Simulation summary

Mn₂FePdNi₂ (space group P3m1) was studied in SCAN, where its magnetic moment per atom equals 2.06 μ_B/atom. Within MACE-MPA-0+D3(BJ) (machine-learned potential), CaZn7O8 (space group P3m1) is found to have a minimum optical phonon frequency ω_min at the Γ point (imaginary modes negative) of 77.15 cm^-1.